Relaxed structures from a DFT study of these cases:
- solid Fe(C12H28N2)Cl2 (C12H28N2 has SMILES CN(CCN(C)C(C)(C)C)C(C)(C)C); molecular crystal
- gaseous Fe(C12H28N2)Cl2 (C12H28N2 has SMILES CN(CCN(C)C(C)(C)C)C(C)(C)C)

They can include metastable forms, forms that only their symmetry keeps from distorting, and reference structures, such as a clean host or a free molecule. Many lattices were held, and may come from another functional.

The crystal (Fe(C12H28N2)Cl2, net moment 8 μB), relaxed in rev-vdW-DF2 with the lattice free:
{"group": "C2/c", "cell": {"a": 14.758, "b": 7.052, "c": 15.656, "beta": 92.93}, "sites": [["C", "8f", 0.0109, 0.2621, 0.547], ["C", "8f", 0.0221, 0.0456, 0.7072], ["C", "8f", 0.0998, 0.2501, 0.602], ["C", "8f", 0.1503, 0.4393, 0.5943], ["C", "8f", 0.1584, 0.0887, 0.5684], ["C", "8f", 0.1623, 0.1987, 0.7514], ["Cl", "8f", 0.1018, 0.3711, 0.324], ["Fe", "4e", 0, 0.4487, 0.75], ["H", "8f", 0.0236, 0.1245, 0.9598], ["H", "8f", 0.0267, 0.3082, 0.4822], ["H", "8f", 0.0302, 0.0368, 0.8449], ["H", "8f", 0.0361, 0.3658, 0.9268], ["H", "8f", 0.064, 0.0838, 0.2041], ["H", "8f", 0.1118, 0.4433, 0.1218], ["H", "8f", 0.1269, 0.0513, 0.0766], ["H", "8f", 0.1451, 0.1921, 0.8188], ["H", "8f", 0.1582, 0.4697, 0.5261], ["H", "8f", 0.1655, 0.1106, 0.4993], ["H", "8f", 0.1991, 0.0681, 0.7357], ["H", "8f", 0.2068, 0.3212, 0.7444], ["H", "8f", 0.2186, 0.4355, 0.6259], ["H", "8f", 0.2271, 0.0867, 0.5992], ["N", "8f", 0.0781, 0.2192, 0.6959]]}

A free molecule (12 C, 2 Cl, 1 Fe, 28 H and 2 N atoms, net moment 4 μB), relaxed in rev-vdW-DF2:
45
pbc="F F F"
H -3.188 1.501 -0.312
H -2.772 -0.098 -1.03
H -3.647 1.12 -1.974
H -0.454 1.364 -3.699
H -2.221 1.346 -3.828
H -1.364 -0.093 -3.215
H -0.81 3.549 -2.371
H -1.692 3.523 -0.816
H -2.573 3.371 -2.347
H 3.683 -1.762 1.336
H 3.111 -0.126 1.678
H 2.826 -0.874 0.064
H 0.582 -3.661 1.416
H 2.352 -3.692 1.497
H 1.543 -3.134 0.008
H 0.741 -2.306 3.607
H 1.535 -0.704 3.618
H 2.507 -2.184 3.526
H 0.892 2.823 -1.096
H 1.059 1.628 -2.434
H 1.758 1.273 -0.866
H -1.011 -2.482 1.585
H -1.776 -0.957 1.18
H -0.986 -1.131 2.777
H -0.421 2.414 0.748
H -1.571 1.064 0.787
H 0.244 0.782 2.427
H 1.463 0.879 1.143
Cl 1.849 -1.294 -2.369
Cl -1.639 -2.475 -1.377
C -2.855 0.982 -1.223
C -1.373 1.008 -3.214
C -1.646 3.087 -1.827
C 2.86 -1.057 1.148
C 1.491 -3.127 1.107
C 1.57 -1.718 3.188
C 0.902 1.749 -1.359
C -0.922 -1.399 1.707
C -0.548 1.338 0.512
C 0.443 0.547 1.362
C -1.546 1.553 -1.789
C 1.554 -1.693 1.65
N -0.357 1.083 -0.938
N 0.347 -0.912 1.109
Fe 0.061 -1.103 -1.096
